Simulation summary

ordered Hg0.125Zn0.875Se0.125Te0.875 [Pm, no. 6], -1% uniaxial strain along [001]; Stillinger-Weber (force field); strain-induced change in total energy 0.590 meV atom⁻¹; uniaxial stress (+ tensile, − compressive) -0.660 GPa
β-SnSe [Cmcm, no. 63], +1.6% biaxial strain in the (010) plane; r2SCAN+rVV10; strain-induced change in total energy 5.077 meV atom⁻¹; mean in-plane normal stress in the tension-positive convention 1.889 GPa
HfSnSe4, two-dimensional structure, +2% uniaxial strain along a shortest lattice vector, other dimensions held; SevenNet-0 (machine-learned potential); strain-induced change in total energy 2.214 meV atom⁻¹; σ2D (uniaxial, tensile positive) 0.821 N/m
CsLiCrO4 [F-43m, no. 216], -1.5% biaxial strain in the (111) plane; PBE; strain-induced change in total energy 1.870 meV atom⁻¹; mean in-plane normal stress in the tension-positive convention -1.007 GPa
3C-SiC, +3.6% shear strain between [001] and [110]; Tersoff (force field); strain-induced change in total energy 10.03 meV atom⁻¹; τ_shear 8.612 GPa
Ti5Nb [Pmmm, no. 47], -1.2% biaxial strain in the (010) plane; PET-MAD-S 1.6 (machine-learned potential) (remark: doubtful: it relaxed to a cell whose proportions differ from the given one's by over 8%); strain-induced change in total energy 1.899 meV atom⁻¹; mean in-plane normal stress in the tension-positive convention -1.347 GPa
ZrNBr, sheet, -1% biaxial strain in its plane; PET-OMAD-S+D3(BJ) (machine-learned potential); strain-induced change in total energy 2.819 meV atom⁻¹; average in-plane stress (tensile positive) -2.491 N/m
ordered Na0.5Li0.5CoO2 [Pmm2, no. 25], -1.6% uniaxial strain along [001]; PBEsol; strain-induced change in total energy 0.557 meV atom⁻¹; uniaxial stress (+ tensile, − compressive) -0.706 GPa
ordered Cs0.5K0.5GeBr3 [Pm, no. 6], -1% uniaxial strain along [100]; r²SCAN; strain-induced change in total energy 0.207 meV atom⁻¹; uniaxial stress (+ tensile, − compressive) -0.164 GPa
PtNi4 [R-3m], +1% biaxial strain in the (0001) plane; EAM (force field); strain-induced change in total energy 2.326 meV atom⁻¹; mean in-plane normal stress in the tension-positive convention 3.116 GPa
Sn3GeSi2N8 [Pm], -0.75% uniaxial strain along [010]; PBE; strain-induced change in total energy 0.766 meV atom⁻¹; uniaxial stress (+ tensile, − compressive) -2.236 GPa
Li2TiWO6 [R3, no. 146], +2.4% uniaxial strain along [0001]; PBE; strain-induced change in total energy 3.334 meV atom⁻¹; uniaxial stress (+ tensile, − compressive) 4.458 GPa
InGaAs2 [Cm], +2.4% uniaxial strain along [100], other dimensions held; MACE-MPA-0 (machine-learned potential); strain-induced change in total energy 4.450 meV atom⁻¹; uniaxial stress (+ tensile, − compressive) 2.171 GPa
ordered Hf0.25Zr0.25Ti0.5O2 [Pm, no. 6], +1.6% biaxial strain in the (001) plane, other dimensions held; SevenNet-l3i5 (machine-learned potential); strain-induced change in total energy 7.611 meV atom⁻¹; mean in-plane normal stress in the tension-positive convention 3.824 GPa
ordered Na2S0.5Se0.5 [P4/mmm, no. 123], +2% biaxial strain in the (001) plane, other dimensions held; PBEsol; strain-induced change in total energy 2.597 meV atom⁻¹; mean in-plane normal stress in the tension-positive convention 1.255 GPa
BaMo6S8 [R-3, no. 148], -1.6% biaxial strain in the (0001) plane; PET-OMat-S (machine-learned potential); strain-induced change in total energy 2.784 meV atom⁻¹; mean in-plane normal stress in the tension-positive convention -1.511 GPa
ordered PtGe0.5Si0.5 [Pmn2_1, no. 31], +1% biaxial strain in the (010) plane, other dimensions held; PET-OMat-S (machine-learned potential); strain-induced change in total energy 3.414 meV atom⁻¹; mean in-plane normal stress in the tension-positive convention 3.266 GPa
10H-ZnS [P63mc], +3% biaxial strain in the (10-10) plane; PBE; strain-induced change in total energy 13.98 meV atom⁻¹; mean in-plane normal stress in the tension-positive convention 3.598 GPa
Li2TaNbO6 [C2], -1.5% biaxial strain in the (001) plane; PBE; strain-induced change in total energy 4.802 meV atom⁻¹; mean in-plane normal stress in the tension-positive convention -3.727 GPa
K2Se3 [Cmc2_1, no. 36], -3% biaxial strain in the (010) plane; CHGNet 0.3.0 (machine-learned potential) (remark: doubtful: it relaxed to a cell whose proportions differ from the given one's by over 8%); strain-induced change in total energy 1.256 meV atom⁻¹; mean in-plane normal stress in the tension-positive convention -0.199 GPa
wurtzite AlSb, +1.5% shear strain between [11-20] and [0001]; SCAN; strain-induced change in total energy 0.537 meV atom⁻¹; τ_shear 0.389 GPa
Y2Sc3N5 [C2/m, no. 12], -1.5% biaxial strain in the (001) plane; PBE; strain-induced change in total energy 7.899 meV atom⁻¹; mean in-plane normal stress in the tension-positive convention -6.425 GPa
IrMoO5 [Amm2], +4.5% biaxial strain in the (001) plane; PBE (remark: doubtful); strain-induced change in total energy 76.07 meV atom⁻¹
NbRu3O8 [Cmmm], +1% biaxial strain in the (100) plane; SevenNet-l3i5 (machine-learned potential); strain-induced change in total energy 3.290 meV atom⁻¹; mean in-plane normal stress in the tension-positive convention 4.532 GPa